aqueous-phase [Sb(H2PO4)(OH)5]−, octahedral, singlet, ligand bound by 1 phosphoryl O, protonated at phosphoryl O ×2; ligand, in any protonation state: phosphate by ωB97M-V/SMD//B3LYP-D4 with no outer waters => Wiberg bond order from antimony to the ligand's phosphoryl O 0.44, lowest Sb–OH WBI 0.54, greatest Wiberg bond index from Sb to a hydroxido ligand 0.61